Simulation summary

Calculations on gaseous InF3(CO) (name: carbonyltrifluoroindium) with binary-encounter-Bethe (BEB) theory on Hartree-Fock orbitals with an ωB97M-V threshold (remark: not checked against measurements) yield a total electron-impact ionization cross section at 15 eV of 0.102 Å², a total electron-impact ionization cross section at 20 eV of 1.01 Å², a total electron-impact ionization cross section at 30 eV of 3.51 Å², a total electron-impact ionization cross section at 50 eV of 6.60 Å², a total electron-impact ionization cross section at 70 eV of 7.99 Å² and a total electron-impact ionization cross section at 100 eV of 8.69 Å². Calculations on CH3CH(CH3)NCCH3(a) → CH3C(CH3)NCCH3(a) + H(a) on the Si-terminated (111) face of CoSi2 with optB88-vdW//rev-vdW-DF2 (remark: not checked against measurements) yield a reaction energy (each species adsorbed separately) of 0.64 eV. With PBEsol on r2SCAN+rVV10 geometries, we obtain for SrHfO3 crystallized in a perovskite lattice ((110)-oriented film under +2% biaxial strain, Pnma phase, pseudocubic axes with a ≤ b) (remark: not checked against measurements) a mean Born effective charge of Sr along a of 2.51 e, a mean Born effective charge of Sr along b of 2.51 e, a mean Born effective charge of Sr along c of 2.50 e, a mean Born effective charge of Hf along a of 5.74 e, a mean Born effective charge of Hf along b of 5.74 e and a mean Born effective charge of Hf along c of 5.67 e. With a mean-field microkinetic model on rev-vdW-DF2 (worse than guessing on published processes), we obtain for thermal ALD of Rh on Rh(111) from RhCl3, then AlH3(N(CH3)3) (doses: 10 Pa for 2 s then 100 Pa for 10 s, with 5 s purges) (remark: this model missed its lab check; some by-products' volatility is assumed; saturation is unsure, as dense layers rebuild the surface; by-products leave only because the model's crowding weakens their binding; the cycles deposit an excess of the co-reactant's metal, off the film's composition, with solid C favoured; the co-reactant alone keeps depositing its own metal; growth may be false, as a reactant would probably just condense) a net Rh growth per cycle (300 °C) of 27 atoms/nm².